Calculated properties

Crystal  Symmetry  Case  Method  Remark  Result
Mg₃Si₂GeN₃P₃  P31m  -  optB88-vdW  -  harmonic average of the effective mass of holes over crystal directions 0.404 mₑ
Mg₄Sn₂SiGeN₈  P1  -  PBEsol  -  harmonic average of the effective mass of holes over crystal directions 0.727 mₑ; Hill shear modulus 73.34 GPa; modulus of elasticity (Hill average) 188.0 GPa; highest Γ-point phonon frequency of the simulation cell 806.0 cm-1; mixing energy relative to Mg₂SnGeN₄ and Mg₂SnSiN₄ in the Pc structure -0.152 meV atom⁻¹; VRH Poisson's ratio 0.282
InGaAl₃Sb₅  Cm  -  r²SCAN  -  harmonic average of the effective mass of holes over crystal directions 0.159 mₑ; mixing energy relative to Ga₂Al₃Sb₅ and In₂Al₃Sb₅ in the Imm2 structure 1.987 meV atom⁻¹
In2AlGaO6  R3  -  r²SCAN  doubtful  harmonic average of the effective mass of holes over crystal directions 1.740 mₑ
InScAlN₃  Cm  -  PBE  -  harmonic average of the effective mass of holes over crystal directions 0.665 mₑ
MoSeTe  R3m  sheet, 2-layer slab  r²SCAN  -  harmonic average of the effective mass of holes over crystal directions 1.611 mₑ
Hf2TiSnO8  Cm  -  RPBE  doubtful  harmonic average of the effective mass of holes over crystal directions 6.438 mₑ
Na₆SbPS₈  P4̄  -  PBE  -  harmonic average of the effective mass of holes over crystal directions 1.197 mₑ; Hill shear modulus 10.61 GPa; modulus of elasticity (Hill average) 27.45 GPa; highest Γ-point phonon frequency of the simulation cell 511.8 cm-1; mixing energy relative to Na₃PS₄ and Na₃SbS₄ in the P4̄21c structure 6.396 meV atom⁻¹; VRH Poisson's ratio 0.294